Task: estimate the DFT-r2SCAN result for CoSi2 [Fm-3m] (fluorite-type structure, in shear on (110) along [001], other stresses relaxed) (remark: past the first instability in r2SCAN).
Answer: min. phonon freq. (14% shear strain, small-supercell q-points, excl. Γ acoustic modes, imaginary if < 0) -1.51 THz